Ti$_{2}$NbZr$_{3}$Ge$_{4}$ [#38] / r2SCAN / largest Nb–ligand distance in the first coordination shell 2.783 Å
NbTaO$_{5}$ [#6], at 2.5 GPa / r2SCAN / largest Nb–ligand distance in the first coordination shell 2.245 Å / (V − V$_{0}$)/V$_{0}$ -1.107 %
IrNb$_{5}$ [#65], at 8 GPa / r2SCAN / largest Nb–ligand distance in the first coordination shell 2.809 Å / (V − V$_{0}$)/V$_{0}$ -3.442 %
CrB-type NbB, +3% biaxial strain in the (010) plane / r2SCAN / largest Nb–ligand distance in the first coordination shell 2.548 Å / out-of-plane strain ε$_{⊥}$ for the (010) orientation -1.242 %